DFT results

formula; symmetry; system; theory; remark; result
amorphous phase of In-Ga-Zn-O with 1:3:2 cation stoichiometry; -; "In atom (bonded to 5 O and 1 H; to 5 O without the defect; 1.79 Å from the defect) at an O vacancy holding two H (charge 0; as two H on metals; the missing O was bonded to 2 In, 1 Ga and 1 Zn; nearest metals In at 1.6 Å, Ga at 1.8 Å, Zn at 2.7 Å, In at 3.3 Å and Ga at 3.8 Å)"; r²SCAN; "not checked against measurements; a learned potential made the glass; the structure isn't a minimum in HSE06; includes a lasting rearrangement of the glass; with the core hole its sign may differ"; "In 1s binding energy shift in the initial-state approximation, relative to the In mean in the pristine film 0.27 eV; defect-induced initial-state shift in the In 1s binding energy of the same atom 0.08 eV"
gas-phase dissociative electron attachment e⁻ + HfMeF → HfF⁻ + CH3; -; -; PBE0-D3(BJ)//ωB97X-D3(BJ); "not checked against measurements; the spin-orbit correction may lower a closed shell slightly too much"; thermodynamic energy threshold E_thr at 0 K 2.67 eV
SiO2 on Si(001) under 1.5% biaxial tension; -; Si dangling bond (backed by three Si, a model of the Pb1 centre) near the interface, 1.1 Å on the silicon side of interface no. 1; TASK; "one site in one model; shallow levels aren't counted"; single stable charge state over the full range of EF in the Si gap 0.00 e
Pt2Al; Pnma; r2SCAN structure, axes b < a < c; r²SCAN; -; "ballistic conductance per unit area across the (001) plane 0.539 ×10¹⁵ S/m²; ballistic conductance per unit area across the (100) plane 0.371 ×10¹⁵ S/m²; ballistic conductance per unit area across the (010) plane 0.487 ×10¹⁵ S/m²; ballistic conductance per unit area across the (110) plane 0.451 ×10¹⁵ S/m²; ballistic conductance per unit area across the (101) plane 0.432 ×10¹⁵ S/m²; ballistic conductance per unit area across the (011) plane 0.516 ×10¹⁵ S/m²"
Al3Ni intermetallic; Pnma, no. 62; native Ni interstitial; LAK + defect scattering theory; not checked against measurements; direction-averaged residual resistivity per atomic percent in the dilute limit 11.8 μΩ cm per at.%
solid ScF3; Pm-3m; etch reaction ScF3(s) + PMe3(g) → ScF3(PMe3)(g); ωB97M-V//r2SCAN+rVV10; only r2SCAN+rVV10 has a lab check's verdict; energy of the overall reaction per atom removed 2.49 eV
isolated neutral Li–Cd atom pair; -; pair energy minus the sum of the isolated-atom energies, lowest state found; scalar-relativistic LDA; not checked against measurements; "energy relative to the separated atoms at R = 0.8 Å 74.64 eV; energy relative to the separated atoms at R = 0.9 Å 47.62 eV; energy relative to the separated atoms at R = 1 Å 30.90 eV; energy relative to the separated atoms at R = 1.1 Å 20.55 eV; energy relative to the separated atoms at R = 1.2 Å 14.02 eV; energy relative to the separated atoms at R = 1.3 Å 9.779 eV"
Si0.5Ge0.5(100)-(2×1), with one H on each dimer atom, after adsorbing 6.5 O per nm²; -; reaction 1/2 O2(g) → O(surface), 1.23 nm² cell; rev-vdW-DF2//r2SCAN+rVV10; "r2SCAN+rVV10 missed its lab check on metals; a rebuilt layer, which a real surface needn't reach; one random arrangement of the alloy"; "cumulative average reaction energy up to this coverage, starting from zero -3.65 eV; mean energy of reaction for raising the coverage from 3.3 per nm² to this value -3.65 eV"
bare copper(111); -; "reaction Ru(tmm)(CO)3 → Ru(tmm)(CO)2* + CO* (Ru(tmm)(CO)3 = tricarbonyl(trimethylenemethane)ruthenium) at a full inhibitor layer of methanesulfonic acid (bound by MeSO3H → CH3SO3* + ½ H2; 5.4 per nm²), 10 Pa gas pressure, 1.48 nm² cell"; transition-state theory on rev-vdW-DF2//r2SCAN+rVV10; "not checked against measurements; a higher saddle may lie on the way; a surface atom is drawn up, over an unknown barrier; an unconfirmed saddle; the inhibitors move aside, over an unknown barrier; the reference layer relaxed to a lower form; with estimated vibrations"; log10[k(250 °C)/s⁻¹] for the adsorbed precursor state reacting -5.2
one Mg atom on a free-standing trigonal-prismatic (1H) WSe2 monolayer missing one Se atom from its upper face; -; -; RPBE on r2SCAN+rVV10 geometries; "the same calculation in r2SCAN+rVV10 missed its lab check; the top is a crossing of two electronic states"; "saddle-point energy for permeation relative to the free atom 4.00 eV; transition-state energy for passing through the sheet, relative to an adatom on the pristine sheet 3.94 eV"
N on S's site beside a vacancy of S across the layer in free-standing monolayer 2H-MoS2; -; -; rev-vdW-DF2; not checked against measurements; formation energy in the neutral charge state with gas-phase N2 and α-S as references 3.94 eV
β-Si3N4(0001) with 6.0 NH2 and 6.0 NH per nm²; -; "reaction N-Zr(C5H5)(NMe2)2* + NH3 → N-Zr(C5H5)(NH2)(NMe2)* + HNMe2 (co-reactant's ligand exchange; following N-H* + ZrCp(NMe2)3 → N-Zr(C5H5)(NMe2)2* + HNMe2; the grafted Zr is bonded to one NH of the surface), 1.50 nm² cell"; rev-vdW-DF2//r2SCAN+rVV10; r2SCAN+rVV10 missed its lab check on barriers; "activation barrier relative to the adsorbed state 0.71 eV; ΔETS with reactants at infinite separation as reference 0.42 eV; reverse reaction barrier relative to the adsorbed product state 0.31 eV; overall energy barrier including desorption (largest rise from any state to a later one) 0.71 eV"
vapor-phase conversion of TiI4 to Ti(N(CH3)2)I3 by protonolysis with HN(CH3)2 (byproduct HI); -; -; ωB97X-D3(BJ); -; "ΔS‡(298 K, 1 bar) relative to separated reactants on the singlet surface -139.5 J/(mol K); change in zero-point energy on going from the free reactants to the singlet transition state -13.7 kJ/mol"
gallium phosphide; -; substitutional H on the P site, defect charge +2, H in a relaxed off-site position, scattering by free carriers excluded, 1e20 defects per cm³; PBEsol (partly with r2SCAN force constants) + T-matrix and Boltzmann transport; "the same calculation in r2SCAN missed its lab check on dopants that give free carriers; the defect's scattering is probably a little low; rough, as an atom is too loosely held to be harmonic"; "average phonon-defect scattering rate at 0.5 THz due to force-constant changes only 0.43 ns⁻¹; average phonon-defect scattering rate at 1 THz due to force-constant changes only 23 ns⁻¹; average phonon-defect scattering rate at 1.5 THz due to force-constant changes only 170 ns⁻¹; average phonon-defect scattering rate at 2 THz due to force-constant changes only 70 ns⁻¹; average phonon-defect scattering rate at 3 THz due to force-constant changes only 82 ns⁻¹"
gas-phase reaction Al(CH3)2F → Al(CH3)2 + F; -; -; r2SCAN-D4//PBE0-D3(BJ); not checked against measurements; ΔH_rxn at 298 K 657.4 kJ/mol
clean C54-TiSi2(001); -; ethanol adsorbed, 1.57 nm² of surface per supercell; transition-state theory on optB88-vdW//r2SCAN+rVV10; "not checked against measurements; the slab has a lower form"; "Arrhenius activation energy for molecular desorption (250 °C) 1.09 eV; base-10 logarithm of the rate constant for desorption of the intact molecule in s⁻¹ at 150 °C 3.2; base-10 logarithm of the rate constant for desorption of the intact molecule in s⁻¹ at 250 °C 5.7; base-10 logarithm of the rate constant for desorption of the intact molecule in s⁻¹ at 350 °C 7.4; base-10 logarithm of the rate constant for desorption of the intact molecule in s⁻¹ at 450 °C 8.6"